Simulation summary

Crystal	Space group	Case	Method	Remark	Magnetization M [μB per atom]	expt.
CuZn2As2O8	P-1	-	PBEsol0	-	0.08	-
iron tantalum vanadium oxide (Fe$_2$TaVO$_8$)	Amm2	-	r2SCAN	-	0.83	-
Co-Ag-Cu compound CoAg$_2$Cu	P4mm	-	PBEsol	-	0.43	-
hafnium vanadium oxide (HfV$_3$O$_8$)	Pmmm	-	LDA	-	0.25	-
Heusler MnNi2Ge	Fm-3m	(110) surface, 8.1 Å film	LDA	-	1.06	-
tetragonal rutile VO$_2$	-	-	revPBE	-	0.33	-
brezinaite (Cr3S4)	C2/m	(001) surface, 10.8 Å film	PW91	-	1.15	-
WC-type VC (11$\bar{2}$0)	-	7.0 Å film	PBEsol	-	0.00	-
γ′-Fe$_4$C	Pm$\bar{3}$m	-	AM05	-	1.63	-
scandium vanadium tantalum oxide (ScVTa$_2$O$_8$)	Imm2	-	PBEsol	-	0.17	-
Cu3Au-type MnNi$_3$	-	-	PBE	-	1.20	saturation moment per atom = 1.02 μB (Cu3Au type (L1_2))
L10 FeNi (110)	P4/mmm	7.0 Å film	PBEsol	-	1.70	-
elpasolite Rb$_2$NaCoF$_6$	-	-	rSCAN	-	0.40	-
Rb2LiFeF6	P-3m1	-	PBE	-	0.50	-
Sc-Hf-Co compound ScHfCo$_2$	Fm$\bar{3}$m	(110)-oriented surface, 4.4 Å film	PBE	-	0.00	-
Fe-Co-Ni compound Fe$_2$CoNi$_2$	Imm2	-	WC	-	1.63	-
Co-Pt-Pd-Ni compound CoPtPd$_4$Ni$_2$	R3m	-	PBEsol	-	0.55	-
VPBr	P6$_3$mc	two-dimensional (2D) nanosheet, 4 layers	PBE+D3(BJ)	-	0.14	-
Fe2As	P4/nmm	(001) surface, 17.3 Å film	revPBE	-	1.10	-
FeCu	P4/mmm	(110) surface, 8.7 Å film	RPBE	-	1.37	-
barium iron niobium oxide (Ba$_2$FeNbO$_6$)	Pmm2	-	TPSS	not the ground state	0.41	-
tolbachite (CuCl$_2$)	C2/m	two-dimensional (2D) nanosheet, 2 layers	LDA	-	0.25	-
bcc Fe (001)	Im$\bar{3}$m	15.6 Å film	PBE+rVV10L	-	2.43	-
potassium iron arsenide (KFe$_2$As$_2$)	I4/mmm	(101)-oriented surface, 7.2 Å film	PBE	-	0.66	-